DFT results

Within HSE12s, the cobalt germanide Co$_2$Ge [Pnma, orthorhombic] (spin polarisation off) is found to have a density of states within about 0.4 eV of the Fermi level of 0.463 states/eV per atom.